Simulation summary

DFT-PBEsol gives the Zr-V-Co compound Zr3VCo2 in Fmm2 (remark: doubtful: the cell and its end members may not have kept one structure) an energy relative to the composition-weighted average of V2Co and Zr2Co in their I4/mcm forms of 87.11 meV per atom.